Computed values

Task: estimate the r2SCAN result for Mg4RhAu2 (R-3m).
Answer: average Bader volume per Mg atom 6.3 Å^3, average Bader volume per Rh atom 25.6 Å^3 and average Bader volume per Au atom 38.4 Å^3

Q: What does r2SCAN+U give for ErCoO3 (Pnma)?
A: The number of electrons in occupied 5d states per Er atom is 1.2, the band center ε_5d − E_VBM of occupied Er states is -3.23 eV, the number of electrons in occupied 3d states per Co atom is 7.2, the band center ε_3d − E_VBM of occupied Co states is -2.18 eV, the number of electrons in occupied 2p states per O atom is 5.0 and the band center ε_2p − E_VBM of occupied O states is -2.68 eV.

Task: estimate the r2SCAN result for Na3NpO4(O2) (P21/c).
Answer: ΔEf -2.1 eV atom⁻¹

Task: estimate the r2SCAN+rVV10 result for CaLa2HfAs4 (P2/m).
Answer: Ca-site Vzz 0.30 ×10²¹ V/m², ηQ(Ca) 0.57, Ca NQCC (absolute value) 0.298 MHz, frequency of the uppermost Ca NQR line 0.062 MHz, Hf-site Vzz -9.12 ×10²¹ V/m² and ηQ(Hf) 0.13

Task: estimate the r2SCAN+rVV10 result for La2MnSb4 (P-4m2).
Answer: stiffness coefficient c11 109 GPa, stiffness coefficient c12 49.0 GPa, stiffness coefficient c13 47.6 GPa, stiffness coefficient c33 60.8 GPa, stiffness coefficient c44 36.1 GPa and stiffness coefficient c66 47.5 GPa

Q: What does r2SCAN give for LaAsO4 (I4_1/amd)?
A: The Bader partial charge averaged over La sites is 2.29 e, the Bader partial charge averaged over As sites is 2.83 e and the Bader partial charge averaged over O sites is -1.28 e.

Task: estimate the r2SCAN shifted to the HSE06 gap result for Ruddlesden–Popper Ba3Zr2O7.
Answer: threshold energy for direct absorption of 1 per micrometer 5.19 eV, theoretical E_onset − Eg 0.50 eV, threshold energy for direct absorption of 10 per micrometer 5.62 eV, linear absorption coefficient (direct transitions, 589 nm) 0.00 per μm and photovoltaic efficiency limit of a 0.5 μm film from direct optical transitions 0.0 %

Task: estimate the r2SCAN+rVV10 result for Sr2InSbSe5 (Cmc2_1).
Answer: electron density-of-states effective mass 0.27 m0, effective density of states in the conduction band at 300 K 3.6e+18 per cm³, spacing of the two lowest CBs 0.15 eV, hole mass 0.52 m0, hole density-of-states effective mass 0.91 m0 and 300 K effective density of valence-band states NV 2.2e+19 per cm³

Task: estimate the r2SCAN+U result for MgV2O2F6 (P1).
Answer: nearest-neighbour bond length d(V–O) 1.64 Å, nearest-neighbour bond length d(Mg–F) 1.89 Å and nearest-neighbour bond length d(V–F) 1.89 Å

Task: estimate the r2SCAN+U result for Y2V3O9 (P21).
Answer: average Bader volume per Y atom 11.8 Å^3, average Bader volume per V atom 6.9 Å^3 and average Bader volume per O atom 12.7 Å^3

Q: What does r2SCAN give for K3Sr2OsO6 (C2/m)?
A: The hull distance is 11 meV/atom, the cohesion energy is 4.62 eV atom⁻¹, the D_calc is 4.97 g/cc and the spin-orbit-corrected formation energy per atom is -2.012 eV atom⁻¹.

Q: What does r2SCAN give for Pd3AgAu4 (I4/mmm)?
A: The Im ε_inter at ħω = 0.5 eV is 108, the Im ε_inter at ħω = 0.75 eV is 35, the Im ε_inter at ħω = 1 eV is 28, the Im ε_inter at ħω = 1.25 eV is 23, the Im ε_inter at ħω = 1.5 eV is 21 and the Im ε_inter at ħω = 2 eV is 15.

Q: What does r2SCAN give for Ba2NbO3N (Immm)?
A: The electron density-of-states effective mass is 1.1 m0, the effective density of states in the conduction band at 300 K is 2.8e+19 per cm³, the spacing of the two lowest CBs is 1.02 eV, the hole mass is 0.39 m0, the hole density-of-states effective mass is 1.2 m0 and the 300 K effective density of valence-band states NV is 3.5e+19 per cm³.

Task: estimate the r2SCAN result for Hf6VIr5 (Cmmm).
Answer: average Bader volume per Hf atom 12.9 Å^3, average Bader volume per V atom 14.2 Å^3 and average Bader volume per Ir atom 23.0 Å^3

Q: What does r2SCAN give for Eu2PtSi3 (P6/mmm)?
A: The reflectivity at 450 nm is 41 %, the reflectivity at 550 nm is 39 %, the reflectivity at 633 nm is 38 % and the reflectivity at 650 nm is 38 %.

Task: estimate the r2SCAN result for ThTiAsO (P4/nmm).
Answer: N_6d(EF) of Th in states/(eV·Th atom) 0.098, N_5f(EF) of Th in states/(eV·Th atom) 0.086, N_3d(EF) of Ti in states/(eV·Ti atom) 0.49, N_4s(EF) of As in states/(eV·As atom) 0.001, N_4p(EF) of As in states/(eV·As atom) 0.032 and N_2p(EF) of O in states/(eV·O atom) 0.007